ordered Mg0.25Cd0.75O (Cmmm), neutral interstitial H atom (H(i)), 32-atom supercell by HSE06 -> computed max. energy gap near EF 0.954 eV, computed energy of the lowest unoccupied state relative to the highest occupied state 0.000 eV
Ca3PbH2 (Cmcm), (110) slab, 6.9 Å thin film by LDA -> vacuum work function 3.06 eV
MnCo (Pmma), (100) slab, 9.7 Å thin film by HSE06 -> DOS within ~0.2 eV of EF 0.690 states/eV per atom
Sc3Ir2Cu (P4/mmm), neutral Sc antisite on the Ir site (ScIr), 24-atom supercell by PBEsol -> DOS within ~0.4 eV of EF 0.640 states/eV per atom
BaAu2GaGe (P4/nmm), (100) slab, 4.6 Å thin film by LDA -> vacuum work function 3.27 eV
FeAlF6 (P-31c), neutral missing Al atom (VAl), 48-atom simulation cell, with respect to the elemental phases by HSE06 (remark: doubtful: it includes the strain energy of another functional's geometry) -> energy of formation 19.22 eV
Ta3V3N10 (Amm2) by PBEsol -> mean atomic volume 11.6 Å³/atom
Na3BrI2 (I4/mmm) by r²SCAN-L (remark: doubtful: it includes the strain energy of another functional's geometry) -> ΔEf -1.63 eV atom⁻¹
Na2TlPS4 (I-42m), (100) slab, 10.6 Å thin film by HSE06 -> E_vac − E_CBM 2.84 eV
LaPt2AlSi (P4/nmm), neutral Al antisite on the Pt site (AlPt) (5-fold site), 40-atom supercell by HSE06 -> DOS within ~0.4 eV of EF 0.484 states/eV per atom
ZrTi2VN4 (F222) by PBEsol -> DOS within ~0.4 eV of EF 0.513 states/eV per atom, highest spin moment of any atom 0.913 μB
BaPtNiAl5 (Imm2), (100) slab, 8.2 Å thin film by mBEEF (remark: doubtful: it includes the strain energy of another functional's geometry) -> surface energy 1.26 J/m²
BaSr2Zn (P4mm), neutral Sr vacancy (12-fold site), 32-atom cell, from the pure elements by r²SCAN+SOC (remark: doubtful: it includes the strain energy of another functional's geometry) -> energy of formation 0.94 eV
PdPtGe (I-4m2) by WC -> DOS within ~0.4 eV of EF 0.310 states/eV per atom
Hf3Nb2C3N2 (I4/mmm), (001) slab, 11.3 Å thin film by r²SCAN -> surface energy 2.19 J/m²
HfNiCuIn (F-43m), Ti substituting for Hf, 1 in 8 by BLYP (remark: doubtful: it includes the strain energy of another functional's geometry) -> substitution energy 0.29 eV
Hg2ZnTe3 (Cc), (010) slab, 6.8 Å thin film by r²SCAN -> surface energy 0.23 J/m²
Ru2NiCu5 (P3m1), (11-20) slab, 3.9 Å thin film by r²SCAN -> net spin moment 0.35 μB/atom
Pb6SSe2Te3 (P3m1), Pb-site Ga (GaPb) (site 1 of 6), 1 out of 18 by LDA (remark: doubtful: it includes the strain energy of another functional's geometry) -> substitution energy 1.12 eV
ordered SnSe0.25S0.75 (P1) by r²SCAN+rVV10 -> mean atomic volume 25.4 Å³/atom
MgCo4Ga3 (R-3m), (11-20) slab, 4.0 Å thin film by HISS -> computed bandgap energy 0.00 eV
Zr3C (R-3m) by PET-MAD-S 1.6 (machine-learned potential) -> lowest zone-centre optic mode frequency (negative when imaginary) 65.06 1/cm
K4AgCl5 (I4), (100) surface, 9.5 Å film by PBEsol+D3 (remark: doubtful: it includes the strain energy of another functional's geometry) -> surface energy 0.35 J/m²
scrutinyite-type stannic oxide, O-site As (AsO), 1 out of 16 by LDA (remark: doubtful: it includes the strain energy of another functional's geometry) -> substitution energy 6.98 eV